formula	space group	case	theory	remark	result
monoclinic MgMn4Be10As10	C2/m, No. 12	temperature: 300	Boltzmann equation in the hybrid HSE06	without scattering by spins	mean lattice thermal conductivity at 300 K by the Boltzmann equation in HSE06 3.34 W/(m K); lattice thermal conductivity in its worst direction at 300 K by the Boltzmann equation in HSE06 2.85 W/(m K); ratio of the best direction's lattice thermal conductivity to the worst's at 300 K by the Boltzmann equation in HSE06 1.29
monoclinic BaSrScGaO5	Cc, No. 9	temperature: 300	Boltzmann equation in the hybrid HSE06	-	mean lattice thermal conductivity at 300 K by the Boltzmann equation in HSE06 2.43 W/(m K); lattice thermal conductivity in its worst direction at 300 K by the Boltzmann equation in HSE06 2.02 W/(m K); ratio of the best direction's lattice thermal conductivity to the worst's at 300 K by the Boltzmann equation in HSE06 1.34; mean width of the phonons, as a share of their frequency, in HSE06 at 300 K 3.5 %; share of the lattice thermal conductivity that is tunnelling between modes at 300 K by the Boltzmann equation in HSE06 20.89 %